DFT results

GGA-PBEsol gives ordered Mg0.75Cd0.25Ge2 (space group R-3m) a minimum optical phonon frequency ω_min at the Γ point (imaginary modes negative) of 15.23 cm⁻¹.
GGA-PBEsol gives AgGeP (space group R3m) (on the lattice of AgSiP) a minimum optical phonon frequency ω_min at the Γ point (imaginary modes negative) of 53.92 cm⁻¹.
WC gives ZnTe (space group P6_422) (+0.75% uniaxial strain along [0001]) a minimum optical phonon frequency ω_min at the Γ point (imaginary modes negative) of 43.70 cm⁻¹.
r²SCAN predicts that Si3C (space group P-3m1) has a minimum optical phonon frequency ω_min at the Γ point (imaginary modes negative) of 100.9 cm⁻¹.
LDA gives IF3 (space group Cmc2_1) (at 4 GPa) (remark: doubtful: it relaxed to a cell whose proportions differ from the given one's by over 8%) a minimum optical phonon frequency ω_min at the Γ point (imaginary modes negative) of 104.0 cm⁻¹.
r²SCAN predicts that Pb3SiGe4 (space group R3m) has a minimum optical phonon frequency ω_min at the Γ point (imaginary modes negative) of 15.79 cm⁻¹.
GGA-PBEsol gives TaAlSeCl4 (space group C2) a minimum optical phonon frequency ω_min at the Γ point (imaginary modes negative) of 32.76 cm⁻¹.
GGA-PBEsol gives TaNbTi (space group Imma) (on the lattice of TaNbMn) a minimum optical phonon frequency ω_min at the Γ point (imaginary modes negative) of 118.9 cm⁻¹.